First-principles data

a free-standing (112) film of 8 cation layers cut from tetragonal (P42/nmc) HfO2, indexed on a 3.6 × 3.6 × 5.2 Å cell, with 3 HF taken up on each face per 36 Å² cell by r²SCAN on r²SCAN+rVV10 geometries (remark: not checked against measurements; it may have no barrier to the lower form; only metastable) -> surface formation energy (mean of both faces, relative to the crystal and free HF at 0 K) -1.07 J m-2, energy with respect to the bulk monoclinic (P21/c) phase and isolated HF at 0 K -157.3 meV per cation, [E(slab + n HF) − E(bare slab) − n E(HF)]/n -2.200 eV
free-standing Hf0.5Zr0.5O2 slab (parent phase: tetragonal P42/nmc, orientation: (100), cation layers: 10), indexed on a 3.6 × 3.6 × 5.2 Å cell, Hf and Zr in alternate planes, bare by one-shot HSE06 on r²SCAN+rVV10 orbitals and geometries (remark: not checked against measurements; it may have no barrier to the lower form; only metastable) -> surface formation energy (mean of both faces) 1.54 J m-2, E − E(bulk monoclinic P21/c) 481.8 meV per cation
free-standing (110) slab of nonpolar orthorhombic (Pbcn) ZrO2 with 4 cation layers, indexed on a 5.0 × 5.6 × 5.2 Å cell, bare by HSE06 on r²SCAN+rVV10 geometries (remark: not checked against measurements; the Pbcn crystal isn't quite a minimum; it may have no barrier to the lower form; only metastable) -> surface formation energy (mean of both faces) 1.43 J m-2, E − E(bulk monoclinic P21/c) 548.2 meV per cation, absolute difference in E_vac between the top and bottom surfaces 0.00 eV